DFT results

trigonal Hf2Se4TaTe2 (P3m1)
functional: r²SCAN+D3(BJ)-ATM
volume: 26.1 Å³/atom

monoclinic AsBr2Cd2Sb (Pm)
functional: LDA
remark: doubtful: it includes the strain energy of another functional's geometry
energy of mixing from CdSbBr and CdAsBr in the P21/m structure: -6.724 meV/atom